Simulation summary

| Formula | Symmetry | System | Method | Computed lowest direct band-gap energy E_dir [eV] |
|---|---|---|---|---|
| ordered Ga0.5Al0.5N | P3m1 | (0001) biaxial strain, ε = +1% | HSE06@PBE | 3.775 |
| vacancy-ordered double perovskite Rb2SnBr6 | Fm-3m | at the lattice parameters of Rb2SnCl6 | HSE06@PBE | 1.927 |